With r2SCAN+rVV10, we obtain for rhombohedral Bi2S3 (bismuth trisulfide) in R-3m, #166 an avg. on-site spring constant k of Bi of 98 N/m and an avg. on-site spring constant k of S of 78 N/m. Calculations on Ba3Si2As4 in C2/c with r2SCAN+rVV10 yield an avg. on-site spring constant k of Ba of 64 N/m, an avg. on-site spring constant k of Si of 178 N/m and an avg. on-site spring constant k of As of 106 N/m. With r²SCAN, we obtain for monoclinic Y3SbO3 in C2/m, #12 an avg. on-site spring constant k of Y of 181 N/m, an avg. on-site spring constant k of Sb of 93 N/m and an avg. on-site spring constant k of O of 149 N/m. With r2SCAN+rVV10, we obtain for Ag2InGaTe4 in I-4 an avg. on-site spring constant k of Ag of 52 N/m, an avg. on-site spring constant k of In of 114 N/m, an avg. on-site spring constant k of Ga of 122 N/m and an avg. on-site spring constant k of Te of 114 N/m. Calculations on orthorhombic Cs2WO4 (caesium tungstate) in Pnma, #62 with r²SCAN yield an avg. on-site spring constant k of Cs of 31 N/m, an avg. on-site spring constant k of W of 1073 N/m and an avg. on-site spring constant k of O of 254 N/m. With r2SCAN+rVV10, we obtain for monoclinic BaAgScTe3 in P2_1/m, #11 an avg. on-site spring constant k of Ag of 52 N/m, an avg. on-site spring constant k of Ba of 59 N/m, an avg. on-site spring constant k of Sc of 85 N/m and an avg. on-site spring constant k of Te of 84 N/m. Calculations on brannerite-type zinc metavanadate with r²SCAN yield an avg. on-site spring constant k of Zn of 118 N/m, an avg. on-site spring constant k of V of 636 N/m and an avg. on-site spring constant k of O of 252 N/m. With r2SCAN+rVV10, we obtain for β-zirconium nitride iodide an avg. on-site spring constant k of Zr of 271 N/m, an avg. on-site spring constant k of N of 223 N/m and an avg. on-site spring constant k of I of 88 N/m.